First-principles data

Compound	Symmetry	Case	Method	Remark	Result
reaction in water in which H$_{2}$O$_{2}$ oxidizes the Si–H bond of SiH(SiH$_{3}$)$_{2}$–H (a molecular model of silicon)	-	stepwise oxidative pathway, 1 M etchant, 4 added explicit waters	LC-ωPBE-D3(BJ)/SMD//B3LYP-D4	this method missed its lab check	free energy of activation ΔG$_{act}$ (25 °C, max. rise from reactants or any prior minimum) 164.9 kJ/mol; log₁₀(k$_{TST}$/s⁻¹) per bond (25 °C, [etchant] = 1 M) -16.1
Sc,F-codoped t-Hf$_{0.5}$Zr$_{0.5}$O$_{2}$ (P42/nmc) with 3.12% Sc on the cation sublattice and 1.56% F on the anion sublattice	-	unstressed, disorder represented by a single Zr$_{16}$Hf$_{15}$ScO$_{63}$F quasirandom cell	r2SCAN+rVV10	not checked against measurements	calculated electronic band gap (counting any defect levels) 4.78 eV
diamond cubic Si	Fd-3m	Sb on Si's site next to interstitial Si, net spin 0 μB at charge +1 and 1 μB at charge 0, in a metastable form at charge +1 and 0	HSE	-	(+/0) donor level above the valence band 0.91 eV; (+/0) donor level below the conduction band 0.23 eV
amorphous Si$_{2}$N$_{2}$O with NH$_{2}$, OH and NH surface densities of 1.7, 3.4 and 3.4 nm⁻², respectively	-	etch step (*NH)2(*O)SiF + HF(g) + HF(g) → (*NH)(*O)SiF2 + *NH2 + HF(g) (HF breaking the Si-N back bond, with a second HF as the proton's relay), Si–F = 1.59 Å, Si–O = 1.64 Å and Si–N = 1.69/1.71 Å at the reacting Si before scission of its 1.71 Å bond, 1.18 nm² supercell	RPBE//r2SCAN+rVV10	not checked against measurements; its edge-sharing tetrahedra may be unusually reactive; one patch of a glass that a learned potential made; one site of one small amorphous model; the surface is metastable, as it has a lower form	E$_{rxn}$ (non-interacting products minus non-interacting reactants) -0.72 eV; reaction energy from separated reactants to adsorbed products -0.88 eV; desorption energy of the gas-phase product 0.16 eV
amorphous SiO$_{2}$ surface carrying 4.1 × 10¹⁴ OH/cm²	-	band of the antisymmetric C-H stretch of CH3 bonded to C (4 modes per cell) at the reacting site before the step O-H* + (O)2Hf(NEtMe)2* → (O)3Hf(NEtMe)* + HNEtMe (earlier: Hf(NEtMe)4 binds at O-H and loses NEtMe as HNEtMe, then the grafted group loses NEtMe as HNEtMe to another O-H), 1.5 nm² per periodic cell	GGA-PBEsol	one small patch, and a learned potential made the glass	⟨d⟩ of the stretching bonds 1.103 angstrom
amorphous gallium zinc oxide with an atomic Ga:Zn ratio of 2:1	-	Ga atom (with a share of the trapped electrons; neighbours O at 1.86, 1.88 and 2.03 Å; nearest metal Ga at 2.39 Å; 1.89 Å from the defect) at an O vacancy (charge 0; the missing O was bonded to 3 Ga; nearest metals Ga at 1.4 Å, Ga at 1.9 Å, Ga at 2.7 Å, Zn at 3.2 Å and Ga at 3.5 Å)	r²SCAN	not checked against measurements; a learned potential made the glass; with the core hole its sign may differ	initial-state Ga 1s binding energy relative to the average for gallium in the defect-free film -0.23 eV; initial-state gallium 1s core-electron binding energy minus that of the same atom without the defect -0.64 eV
bare Cu(100)	-	ordered monolayer of the sulfonic acid C6H6O3S (R-SO3H → RSO3* + ½ H2, R = phenyl), 4.51 molecules per nm², 2 per cell	r2SCAN+rVV10 on rev-vdW-DF2 geometries	this kind of calculation missed its lab check; such changes were mostly too negative	WF shift vs. uncoated substrate -2.04 eV
monoclinic hafnium(IV) oxide	#14	pair made of oxygen-site nitrogen and an oxygen monovacancy, 4-fold Hf-coordinated O site (mean distance 2.20 Å) and 3-fold Hf-coordinated O site (mean distance 2.08 Å), total magnetic moment 1 μB for q = +2 and 0 μB for q = +1, metastable configuration for q = +2	HISS	one charge is never the lowest (negative U); the host also self-traps holes; such values missed their lab check	vertical emission energy for radiative capture of a hole by the defect in charge state +1 0.11 eV; E$_{opt}$ (vertical), hole photoionization to the valence band from charge +2 2.81 eV
clean β-Ga$_{2}$O$_{3}$(010) surface	-	C atom (in C2H5; bonded to 2 H and C, and to Ga of the surface) of reacted AlEt3 (split into C4H10Al (on Ga and O) and C2H5 (on Ga)), areal coverage of 0.73 per square nanometer	HSE06 ΔSCF on r2SCAN+rVV10 geometries	its lab check passed, but had no case like this; the surface is metastable, as it has a lower form; other products may be lower	C 1s BE (vs. E$_{vac}$ of the adsorbate-free surface, one-point calibration to experiment) 289.40 eV
Ti–N bond-breaking step in wet etching of surface-oxidized titanium nitride by aqueous H$_{2}$O$_{2}$ (Ti(OH)$_{3}$-NHTi(OH)$_{3}$ cluster, no O–O scission)	-	3 additional explicit H₂O, etchant at 1 mol L⁻¹, path starting with binding of the new group at the metal center	r2SCAN-D4/SMD//B3LYP-D4	this method missed its lab check; includes the metal's uptake of water; the metal may hold too few waters; forms with a further bridge, which can be much lower, were left out	Gibbs free energy of the reactant complex relative to the separated reactants at 25 °C -21.6 kJ/mol; free energy of the Ti–O bond-forming transition state TS1 relative to the isolated reactants at 25 °C -23.5 kJ/mol; Gibbs free energy of the first intermediate (bond intact, new non-water ligand on the metal) relative to the separated reactants at 25 °C -37.0 kJ/mol; relative free energy of the second transition structure (H transfer) at 25 °C, with the sum of the isolated reactants set to zero -27.3 kJ/mol; second-intermediate free energy referenced to the free reactants (bond not yet broken, entering group other than water bonded to the metal, 25 °C) -55.4 kJ/mol; TS3 free energy referenced to the free reactants (H transfer, 25 °C) -66.6 kJ/mol
gas-phase ligand-exchange reaction Mo(CH$_{3}$)Cl$_{3}$ + Al(CH$_{3}$)$_{3}$ → Mo(CH$_{3}$)$_{2}$Cl$_{2}$ + Al(CH$_{3}$)$_{2}$Cl	-	-	PBE0-D3(BJ)//ωB97X-D3(BJ)	not checked against measurements	enthalpy change of the reaction at 298 K -41.8 kJ/mol
w-aluminium nitride	-	pair made of aluminum-site calcium and a hydrogen interstitial defect, M$_{tot}$ = 1 μ_B at q = +1, M$_{tot}$ = 0 μ_B at q = 0	HSE	-	configuration coordinate displacement ΔQ for the +1/0 transition 1.48 amu^½ Å; largest single-atom relaxation between charge states +1 and 0 0.15 angstrom
amorphous InGaZn$_{4}$O$_{7}$ capped with amorphous HfO$_{2}$	-	O vacancy with added 2 H (charge +2; 1.4 Å into the amorphous InGaZn4O7 from the interface; nearest its centre are H at 1.2 Å, H at 1.7 Å and O at 2.0 Å) in a stack	PBEsol on HSE06 geometries	atoms' shifts narrowly missed their lab check; one small model of the interface; includes a wider rearrangement of the stack; atoms move off their sites	defect-induced O 1s core-level binding energy shift (initial-state approximation, single atom at 3.0 Å from the defect centre, lower-valued of 2 groups there) -0.30 eV; defect-induced O 1s XPS binding energy shift in the initial-state approximation for the one atom of the higher-valued of 2 types located 3.0 Å from the center of the defect 0.58 eV; defect-induced initial-state O 1s core-level shift for one atom 3.2 Å from the defect center 0.23 eV; defect-induced initial-state Hf 4f core-level shift for one atom 3.2 Å from the defect center -0.01 eV; defect-induced initial-state Zn 2p core-level shift for one atom 3.4 Å from the defect center 0.24 eV; defect-induced initial-state Hf 4f core-level shift for one atom 3.5 Å from the defect center 0.61 eV
CH$_{3}$CH(CH$_{3}$)NH* → CH$_{3}$CH(CH$_{3}$)N* + H* step on a η2-CuAl(001) slab with Al/Cu termination, Miller indices referred to axes b < c < a	-	-	harmonic transition-state theory on optB88-vdW//rev-vdW-DF2	the same calculation in rev-vdW-DF2 missed its lab check on barriers	log₁₀ of the forward rate constant k$_{f}$ (s⁻¹) at 200 °C -0.2; log₁₀ of the forward rate constant k$_{f}$ (s⁻¹) at 300 °C 2.2; log₁₀ of the forward rate constant k$_{f}$ (s⁻¹) at 400 °C 3.9; log10 of the reverse rate constant in s⁻¹ at 300 °C, per site at unit coverages 6.5
H-terminated GaN(000$\bar{1}$)	-	reaction InCH3(g) + H* → InH(CH3)* (insertion in a surface bond) at a surface N atom, θ_H = 0.75 ML, cell area 1.05 nm²	transition-state theory on ωB97M-V//r2SCAN+rVV10	not checked against measurements	log₁₀ of the rate of crossing the barrier from the gas, per free site, in s⁻¹, at p = 1 Torr and T = 700 °C -0.4; log₁₀ of the rate of crossing the barrier from the gas, per free site, in s⁻¹, at p = 1 Torr and T = 900 °C 0.2; log₁₀ of the rate of crossing the barrier from the gas, per free site, in s⁻¹, at p = 1 Torr and T = 1100 °C 0.6; log10[k(700 °C)/s⁻¹], starting from the adsorbed state 4.6; log10[k(900 °C)/s⁻¹], starting from the adsorbed state 6.1; log10[k(1100 °C)/s⁻¹], starting from the adsorbed state 7.2
m-zirconium(IV) oxide	-	zirconium-site indium, charge 0, spin 1/2, about C1 symmetry, nucleus: O with 2 Zr at 2.02 to 2.15 Å and 1 In at 2.12 Å, 3.04 Å from the atom with the most spin	HSE	a lower, rearranged state exists	¹⁷O isotropic hyperfine coupling constant -2.16 MHz; ¹⁷O anisotropic hfi parameter (A∥ − a)/2 -3.40 MHz; ¹⁷O C$_{Q}$ -2.68 MHz; asymmetry of the EFG tensor 0.50; atomic spin population (Voronoi partitioning) 0.018 electrons; p contribution to the site's PAW-sphere spin magnetisation 0.017 electrons